Computed values

aqueous SiH2(GeH3)-GeH3 + OH⁻ reaction (Si–Ge cleavage, SiGe cluster model), no extra explicit H2O, [etchant] = 1 M, associative mechanism / ωB97M-V/SMD//B3LYP-D4 (remark: this method missed its lab check; with so few waters the separated reactants lie too high, so the etchant seems too reactive) / electronic energy of the reactant complex relative to the separated reactants: -8.4 kJ/mol / electronic energy of the first transition state relative to the separated reactants (Si-O forms): -4.4 kJ/mol / electronic energy of the first intermediate relative to the separated reactants (adduct): -49.3 kJ/mol / electronic energy of the second transition state relative to the separated reactants (Si-Ge breaks): -46.8 kJ/mol / electronic energy of the second intermediate relative to the separated reactants (with the bond broken and a new group on the center): -77.2 kJ/mol / electronic energy of the third transition state relative to the separated reactants (H transfer): -43.5 kJ/mol
hydrolysis of the Si–Br bond in Si(SiH3)3–Br (a cluster model of halogen-etched silicon) in aqueous solution, 1 M etchant, no further explicit water, direct path not via an adduct / ωB97M-V/SMD//B3LYP-D4 (remark: this method missed its lab check) / electronic energy of the reactant complex relative to the separated reactants: -15.0 kJ/mol / electronic energy of the product complex relative to the separated reactants: 21.9 kJ/mol
Si-O bond breaking by H2F3⁻ (aqueous, SiO_xN_y cluster model Si(NH2)2(OH)-OSiH3), 3 additional explicit H₂O, etchant at 1 mol L⁻¹, associative reaction path / ωB97M-V/SMD//B3LYP-D4 (remark: this method missed its lab check) / electronic energy of the reactant complex relative to the separated reactants: -68.4 kJ/mol / electronic energy of the first transition state relative to the separated reactants (Si-F forms): -53.5 kJ/mol / electronic energy of the first intermediate relative to the separated reactants (adduct): -123.1 kJ/mol / electronic energy of the second transition state relative to the separated reactants (H transfer): -82.4 kJ/mol / electronic energy of the second intermediate relative to the separated reactants (adduct): -120.5 kJ/mol / electronic energy of the third transition state relative to the separated reactants (Si-F forms): -107.0 kJ/mol
aqueous In-N scission with F⁻ as the etching species (In(OH)F(H2O)-NHIn(OH)2(H2O) cluster for InN), 3 extra explicit H2O, [etchant] = 1 M, incoming ligand coordinates to the metal first / ωB97M-V/SMD//B3LYP-D4 (remark: this method missed its lab check; includes the metal's uptake of water; the metal may hold too few waters; forms with a further bridge, which can be much lower, were left out) / electronic energy of the reactant complex relative to the separated reactants: -121.0 kJ/mol / electronic energy of the first transition state relative to the separated reactants (In-F forms and In-O breaks): -94.8 kJ/mol